DFT results

Within r2SCAN+rVV10, the Au₂Bi₃ (101̄0) surface (No. 194) is found to have a work function of 4.0 eV. The (170) surface of ZrNiAl2 (Cmcm) (no spin) was studied in r2SCAN+rVV10, where its work function equals 3.7 eV. the TaMo (110) surface (No. 74) was studied in r2SCAN, where its work function equals 4.0 eV. Within r2SCAN, the TaWSi₄ (106) surface (No. 129) is found to have a work function of 4.4 eV.